Hf substituting for Zr in ZrNi4P2 (P42/mnm) (1 in 4) was studied in DFT-LDA (remark: doubtful: it includes the strain energy of another functional's geometry), where its substitutional energy equals 0.28 eV.
Within N12-SX, a (1 0 0) slab of Al$_2$BAs$_3$ (I-4m2) (3.8-Å-thick slab) is found to have an ionisation energy of 5.35 eV.